First-principles data

When Pt2NiAuAl6 in P3m1 is calculated with r2SCAN+rVV10, the calculated band-gap energy is 0.00 eV.
We ran SCAN0 on Mg4Ge3Se5Te2 in R3m (under biaxial strain of -3% in the (0001) plane) and found that its calculated band-gap energy is 1.37 eV.
When Ta5VCr2 in I4/mmm is calculated with DFT-r2SCAN, the a-axis length is 4.427 Å, the cell parameter along the c axis is 12.92 Å, the mass density is 13.90 g/cm^3, the mean nearest-neighbour distance is 2.709 Å, the shortest Ta–neighbor distance in the first coordination shell is 2.678 Å and the maximum first-shell Ta–neighbour separation r_max is 3.435 Å.
We ran DFT-HSE06 on Al3N2P in Cmc21 (lattice fixed to that of Ga3N2P) and found that its calculated lowest direct band-gap energy E_dir is 3.666 eV.